Computed values

* cubic SrCu2 (space group Fd-3m): PET-MAD-S 1.6 (machine-learned potential) E_f 0.07 eV/atom
* cubic Hf4O (space group Pm-3m): RPA@r²SCAN E_f -1.07 eV/atom
* tetragonal NiAu4In (space group P4/mmm): DFT-PBEsol E_f 0.00 eV/atom
* tetragonal Ca2MgNP (space group P4/mmm): PET-OMat-S (machine-learned potential) E_f -0.95 eV/atom